First-principles data

Sc4CO3 [Pm-3m, No. 221] was studied in r²SCAN, where its shear modulus μ equals 140 GPa and its Young modulus equals 337 GPa.

the hafnium telluride HfTe5 [Cmcm, No. 63] was studied in r2SCAN+D4, where its shear modulus μ equals 12 GPa and its Young modulus equals 30 GPa.